Computed values

compound, space group, system, theory, result
orthorhombic Co₄Fe₃Mn₅, "Pmmm, orthorhombic", -, MACE-MPA-0 (machine-learned potential), shear modulus (Hill average) 85.12 GPa; Young's modulus (Hill average) 203.2 GPa; Poisson's ratio (Hill average) 0.194; longitudinal speed of sound in a polycrystal 5.118 km/s; transverse speed of sound in a polycrystal 3.155 km/s; elastic Debye temperature 466.4 K
trigonal AsSb₆SiZr₁₀, "P3̄1m, trigonal", -1% axial strain in the [0001] direction, DFT (LDA), lattice constant a 8.536 Å; lattice constant c 5.717 Å; density 8.035 g/cm³; mean distance to the nearest neighbour 2.791 Å; shortest distance from Zr to its first shell of neighbours 2.656 Å; longest distance from Zr to its first shell of neighbours 3.081 Å